the gas-phase dissociative electron attachment e⁻ + Mo(PhEt) → Mo⁻ + PhEt, PhEt: ethylbenzene / B2GP-PLYP-D3(BJ)//ωB97X-D3(BJ) (remark: not checked against measurements) / 0 K thermochemical threshold energy: 1.07 eV
gas-phase dissociative attachment (e + SiH$_2$(NCO) → NCO + SiH$_2$⁻) / CCSD(T)//ωB97X-D3(BJ) (remark: not checked against measurements) / 0 K thermochemical threshold energy: 2.90 eV